Calculated properties

amorphous SiO2 slab with an areal density of 4.1 OH per nm², etch step (*O)2SiF2 + HF(g) → (*O)SiF3 + *OH (HF breaking the Si-O back bond, with a neighbouring group of the surface as the proton's relay), initial bond lengths at one Si site: Si–F 1.58 and 1.58 Å, Si–O 1.59 and 1.61 Å, cell area 1.45 nm²
functional: r²SCAN+rVV10
remark: one patch of a glass that a learned potential made; one site of one small amorphous model; the surface is metastable, as it has a lower form
r(Si–F) for the newly formed bond, product: 1.57 Å
length of the new O-H bond in the product (shorter of two): 0.96 Å
length of the new O-H bond in the product (longer of two): 0.96 Å

amorphous Si2N2O surface bearing 1.7 NH2 groups, 3.4 OH groups and 3.4 NH groups per square nanometer, etch step (*N)(*O)2SiF + HF(g) + HF(g) → (*N)(*O)SiF2 + *OH + HF(g) (HF breaking the Si-O back bond, with a second HF as the proton's relay), initial Si coordination: F 1.59, O 1.62, O 1.62, N 1.70 Å, 1.62 Å bond broken, cell area 1.18 nm²
functional: r²SCAN+rVV10
remark: its edge-sharing tetrahedra may be unusually reactive; one patch of a glass that a learned potential made; one site of one small amorphous model; the surface is metastable, as it has a lower form
length of the new silicon–fluorine bond in the reaction product: 1.58 Å
length of the new oxygen–hydrogen bond in the reaction product: 0.97 Å